[rev-vdW-DF2] adsorbed MoO2Cl on Mo(110) with preadsorbed Si at 16.9 atoms/nm², simulation cell of 1.12 nm² in the surface plane: d_min(Mo–Si), adsorbate Mo to surface Si = 2.52 Å, d_min(O–Si), adsorbate O to surface Si = 1.72 Å, intra-adsorbate Mo–Cl bond length = 2.30 Å, intra-adsorbate Mo–O bond length = 1.87 Å
[one-shot HSE06 on r2SCAN+rVV10 orbitals and geometries] M-phase (P21/c) ZrO2 (010) film with 6 layers of metal ions and vacuum on both sides, 2 added O (peroxo) per side per 27 Å² cell (remark: this method missed its lab check; the k-mesh can miss a band edge): depth of the bulk valence band maximum below the average of the two surface vacuum levels = 8.95 eV